formula, case, method, remark, result
amorphous In-Ga-Zn-O (In:Ga:Zn = 5:1:3), "Zn atom (bonded to 4 O; to 5 O without the defect; 2.62 Å from the defect) at an O vacancy holding two H (charge +2; as one H on metal and a hydroxyl; the missing O was bonded to 3 In and 1 Zn; nearest metals In at 2.0 Å, In at 2.5 Å, In at 2.6 Å, Zn at 2.6 Å and In at 3.6 Å)", LAK on r²SCAN geometries, such values missed their lab check; a learned potential made the glass, zinc-67 quadrupolar coupling C_Q 46.9 MHz
Ga DB backed by three N atoms near the interface of SiO2 with the polar faces of Al0.25Ga0.75N, "0.6 Å into the Al0.25Ga0.75N from interface 1, the metal face, (0001), of Al0.25Ga0.75N against SiO2, total charge +1, reaction: Ga-H + H on an anion → bare Ga + H2", HISS, one path at one site in one model; the reactants have a lower arrangement; not checked against measurements, "reactant-state energy relative to the separated neutral dangling bond, H2 gas molecule and hole at the top of the Al0.25Ga0.75N valence band -3.75 eV"